Calculated properties

| Compound | Case | Method | Result |
|---|---|---|---|
| the fifth transition state in the aqueous cleavage of the Si-N bond of Si(NH2)F2-NHSiH3 (a cluster model of silicon nitride) by water (helped by NH3) | 3 further explicit waters, etchant at 1 mol/L, associative path; at this point: H transfer | ωB97M-V/SMD//B3LYP-D4 | Si(central)–N(leaving) Wiberg index 0.54; intrinsic atomic orbital partial charge on the central silicon atom 1.85 e; IAO partial charge of the leaving nitrogen atom -1.06 e |
| fourth intermediate in the aqueous cleavage of the Si-N bond of Si(OSiH3)(NH2)2-NHSiH3 (a cluster model of silicon oxynitride) by H2F3⁻ | 3 further explicit waters, etchant at 1 mol/L, associative path; at this point: adduct | ωB97M-V/SMD//B3LYP-D4 | Si(central)–N(leaving) Wiberg index 0.48; intrinsic atomic orbital partial charge on the central silicon atom 1.84 e; IAO partial charge of the leaving nitrogen atom -0.97 e |
| fourth intermediate in the aqueous cleavage of the Si-N bond of Si(NHSiH3)F2-NHSiH3 (a cluster model of silicon nitride) by HF2⁻ with NH4⁺ | 3 further explicit waters, etchant at 1 mol/L, its parts already together, associative path; at this point: adduct | ωB97M-V/SMD//B3LYP-D4 | Si(central)–N(leaving) Wiberg index 0.40; intrinsic atomic orbital partial charge on the central silicon atom 1.91 e; IAO partial charge of the leaving nitrogen atom -0.93 e |
| Si(OH)$_{3}$-NH$_{2}$ cluster (model of Si3N4) at the intermediate of aqueous Si-N bond cleavage by HF | 4 further explicit waters, etchant at 1 mol/L, associative path; at this point: adduct | ωB97M-V/SMD//B3LYP-D4 | Si(central)–N(leaving) Wiberg index 0.44; intrinsic atomic orbital partial charge on the central silicon atom 1.91 e; IAO partial charge of the leaving nitrogen atom -0.77 e; WBI of the newly formed Si–F bond 0.51 |
| second intermediate in the NH$_{3}$-assisted hydrolysis of the Si–N bond of SiH(OH)$_{2}$-NHSiH$_{3}$ (silicon nitride cluster model) in aqueous solution | 3 further explicit waters, etchant at 1 mol/L, associative path; at this point: adduct | ωB97M-V/SMD//B3LYP-D4 | Si(central)–N(leaving) Wiberg index 0.31; intrinsic atomic orbital partial charge on the central silicon atom 1.61 e; IAO partial charge of the leaving nitrogen atom -0.94 e |
| third intermediate in the aqueous cleavage of the Si-N bond of Si(NHSiH3)(NH2)2-NHSiH3 (a cluster model of silicon nitride) by HF with H3PO4 | 3 further explicit waters, etchant at 1 mol/L, its parts already together, associative path; at this point: adduct | ωB97M-V/SMD//B3LYP-D4 | Si(central)–N(leaving) Wiberg index 0.46; intrinsic atomic orbital partial charge on the central silicon atom 1.75 e; IAO partial charge of the leaving nitrogen atom -0.93 e |